Crystal; Method; Remark; Forward barrier Ea,fwd, referenced to the adsorbed reactant [eV]; Saddle-point energy with respect to the gaseous reactant [eV]
CH2CHCCH* → CHCHCCH* + H* on Ir(100); r2SCAN+rVV10//rev-vdW-DF2; the same calculation in rev-vdW-DF2 missed its lab check; 0.24; -4.77